Computed values

Q: What does PBEsol give for In2WO6 (P-31m) (remark: doubtful)?
A: The mean electron effective mass is 0.80 electron masses.

Task: estimate the WC result for CaZn5Te6 (P3m1).
Answer: mean electron effective mass 0.09 electron masses